Simulation summary

wurtzite gallium(III) nitride, Os_Ga center, charge +3, spin 1, about C3v symmetry, nucleus: Ga with 4 N at 1.91 to 2.09 Å, 3.24 Å from the atom with the most spin, mean of 3 alike / hybrid DFT (HSE06) / nuclear quadrupole coupling constant (NQCC) of gallium-69 46.7 MHz / nuclear quadrupole coupling asymmetry η 0.20 / site spin magnetisation (Voronoi-cell integration) 0.014 electrons / spin-up minus spin-down s occupation in the atom's PAW sphere 0.002 electrons / local p-channel spin population (PAW-sphere projection) 0.011 electrons / Nd↑ − Nd↓ in the atom's PAW sphere 0.003 electrons